Calculated properties

hydroxylated monoclinic ZrO2(-111), with 4.5 bridging OH per nm², carrying the product of Ru(C6H6)(chd) → Ru(C6H6)* + chd, reaction Ru(C6H6)* + H2 → Ru(H2)* + C6H6 (with the co-reactant's H-H bond parted), simulation cell cross-section 1.33 nm²; optB88-vdW//r²SCAN+rVV10 (remark: not checked against measurements); ΔE_rxn (separated reactants → separated products) 1.43 eV
clean Pt(111), reaction Hf(NMe2)4 → C8H23HfN4* + H* (by C-H scission; Hf(NMe2)4 = tetrakis(dimethylamido)hafnium) at a full inhibitor layer of butanal (bound by butanal → C4H7O* + ½ H2; 5.4 per nm²), 1.67 nm² surface unit cell, gas-phase pressure of 10 Pa; transition-state theory on r²SCAN+rVV10 (remark: not checked against measurements; a product has no bond to the surface, and might desorb; an unconfirmed saddle; assumes that the H is carried off; the inhibitors move aside, over an unknown barrier; the reference layer relaxed to a lower form; with estimated vibrations); common logarithm of the net per-site reaction rate in s⁻¹ at 150 °C, competition from other reactions ignored -16.4; common logarithm of the net per-site reaction rate in s⁻¹ at 250 °C, competition from other reactions ignored -14.4; common logarithm of the net per-site reaction rate in s⁻¹ at 350 °C, competition from other reactions ignored -13.1
hydroxylated hexagonal La2O3(0001), with 10.0 OH per nm², reaction Ru(tmm)(CO)3 → Ru(tmm)(CO)2* + CO (Ru(tmm)(CO)3 = tricarbonyl(trimethylenemethane)ruthenium) at a full inhibitor layer of aniline (bound by aniline + OH* → C6H6N* + H2O; 3.3 per nm²), less one molecule per cell,, 1.20 nm² cell; optB88-vdW//r²SCAN+rVV10 (remark: not checked against measurements; the slab has a lower form; the surface has many forms, and lower ones may exist); transition-state energy relative to the separated reactants 0.89 eV; barrier height measured from the adsorbed state 1.86 eV; shift of the transition-state energy by the inhibitor, inhibited less uninhibited surface, each at its best site 0.24 eV; reaction energy to the adsorbed products, relative to the separated reactants 0.80 eV; ΔE_rxn (separated reactants → separated products) 0.91 eV
non-crystalline HfO2 with 6.7 surface OH groups per square nanometer, reaction MoCl5 → MoCl4* + Cl* at a full inhibitor layer of acetylacetone (enol) (bound by Hacac + OH* → C5H7O2* + H2O; 3.3 per nm²), less one molecule per cell,, 1.19 nm² surface unit cell, gas-phase pressure of 10 Pa; transition-state theory on HSE06-D3(BJ)//r²SCAN+rVV10 (remark: not checked against measurements; from a constrained structure, not a true saddle; its electronic state is in doubt; one patch of a glass that a learned potential made; other bonds change too; the inhibitors move aside, over an unknown barrier; the product can fall back, so it assumes a further step that takes 1 s; the top may be a constrained point on the way into the layer; with estimated vibrations); common logarithm of the net per-site reaction rate in s⁻¹ at 250 °C, competition from other reactions ignored 4.0; common logarithm of the net per-site reaction rate in s⁻¹ at 400 °C, competition from other reactions ignored 1.7
TiN (100), bare, reaction C8H18O3P* + H2 → OctPO3H2 + H* at a full inhibitor layer of octylphosphonic acid (bound by OctPO3H2 → PC8H18O3* + ½ H2; 5.0 per nm²), simulation cell cross-section 1.78 nm²; r²SCAN+rVV10 (remark: this method missed its lab check on layers' densities and losses; the saddle may be that of another motion); barrier height measured from the adsorbed state 1.65 eV; transition-state energy relative to the separated reactants 1.41 eV
bare Ru(0001), reaction Ru(acac)3 → C15H20O6Ru* + H* (by C-H scission; Ru(acac)3 = tris(acetylacetonato)ruthenium) at a full inhibitor layer of bis(dimethylamino)dimethylsilane (bound by SiMe2(NMe2)2 → SiC6H17N2* + ½ H2; 1.9 per nm²), 1.57 nm² cell, gas at 10 Pa; transition-state theory on rev-vdW-DF2//r²SCAN+rVV10 (remark: not checked against measurements; with estimated vibrations); activation energy for reaction out of the adsorbed state from the Arrhenius equation at 250 °C 0.59 eV; log10 of the rate constant from the adsorbed state in s⁻¹ at 250 °C 3.3; common logarithm of the rate coefficient for the reverse process (per second) at 250 °C 5.9; log10 γ (γ = reaction probability per collision) at 250 °C -8.3
clean W(110), reaction Mo(cht)(CO)3 → Mo(cht)(CO)2* + CO* (Mo(cht)(CO)3 = tricarbonyl(cycloheptatriene)molybdenum) at a full inhibitor layer of ethanol (bound by EtOH → C2H5O* + ½ H2; 6.7 per nm²), simulation cell cross-section 1.48 nm²; r²SCAN+rVV10 (remark: not checked against measurements; a higher saddle may lie on the way; other bonds change too; the inhibitors move aside, over an unknown barrier; the top is only an upper limit; the top may be a constrained point on the way into the layer); transition-state energy relative to the separated reactants 2.74 eV; shift of the transition-state energy by the inhibitor, inhibited less uninhibited surface, each at its best site 8.81 eV
fluorine-functionalized amorphous SiO2 at a coverage of 4.1 F/nm², tetrakis(ethylmethylamido)hafnium adsorbed, simulation cell cross-section 1.45 nm²; rev-vdW-DF2//r²SCAN+rVV10 (remark: not checked against measurements; one patch of a glass that a learned potential made; the slab has a lower form); adsorption energy of the intact molecule, negative when bound -1.07 eV